Task: estimate the LAK on r2SCAN geometries result for an O atom (bonded to 3 In and 1 Ga; 3.16 Å from the defect) at interstitial H (charge +1; as a hydroxyl; nearest metals Ga at 2.5 Å, Ga at 2.6 Å, In at 2.6 Å, Ga at 2.9 Å and Zn at 3.1 Å) in amorphous InGaZnO4 (remark: such values missed their lab check; a learned potential made the glass).
Answer: ¹⁷O NMR quadrupolar coupling parameter C_Q 3.36 MHz